r²SCAN run on O interstitial in a TiN(111)/monoclinic HfO2(001)/TiN(111) stack, within the electrode, d = 3.5 Å from interface 1, 6.3×10¹³ cm^-2 (remark: one site in one model; the defect moves or rebonds away from this site; only metastable here) finished: shortest interatomic distance from the O atom to a bonded neighbor, Ti = 2.18 Å, charge state of the O atom by Bader charge partitioning = -1.46 e